OH-terminated α-cristobalite SiO2(101) with 4.9 single Si-OH groups per nm², band of the bend of CH bonded to two C and Hf (mixed with the C-C stretch of CH bonded to two C and Hf; skeletal bend at Hf bonded to six C and two O; the 4th highest in wavenumber of 7 such; one mode per cell) at the reacting site after the step O-H* + Hf(MeCp)2Me(OMe) → O-Hf(MeCp)Me(OMe)* + MeCpH, computational cell 1.6 nm² in area by r2SCAN+rVV10 (remark: the product may have lower forms) → weight of the assigned motion in the band 39 %